Task: estimate the hybrid DFT (HSE06) result for monoclinic B3 Ba2 N3 O3 Sr1 in Cc.
Answer: magnetic moment per atom 0.0 Bohr magnetons per atom

Q: What does DFT (r2SCAN) give for triclinic Ba7 F48 Ir8 Li1 in P1 (remark: the magnetic order is undecided)?
A: The magnetic moment per atom is 0.1 Bohr magnetons per atom.

Q: What does DFT (r2SCAN) give for Zr6N7Te2 in P-3m1?
A: The magnetic moment per atom is 0.0 Bohr magnetons per atom.

Q: What does DFT (r2SCAN) give for orthorhombic Ir4 Mn1 Re3 in Pmm2?
A: The magnetic moment per atom is 0.0 Bohr magnetons per atom.

Q: What does DFT (r2SCAN) give for orthorhombic C1 Hf3 Si2 in Cmmm?
A: The magnetic moment per atom is 0.0 Bohr magnetons per atom.

Task: estimate the DFT (r2SCAN) result for Pd7PtIn2Al2 in Pm.
Answer: magnetic moment per atom 0.0 Bohr magnetons per atom

Q: What does r2SCAN+rVV10 give for orthorhombic Be2 S1 Te1 in Pna2₁?
A: The magnetic moment per atom is 0.0 Bohr magnetons per atom.

Task: estimate the DFT (r2SCAN) result for rhombohedral N24 Ta7 Zr9 in R3.
Answer: magnetic moment per atom 0.0 Bohr magnetons per atom